compound	symmetry	system	method	remark	result
(11-20) trigonal MgZn2S3 surface	No. 156	3.9 Å thick layer	DFT-LDA	doubtful: it includes the strain energy of another functional's geometry	surface energy per unit area 0.63 J/m2
(100) tetragonal Al3As2Sb surface	No. 119	4.2 Å thick layer	HSE06 hybrid DFT	-	EA 3.47 eV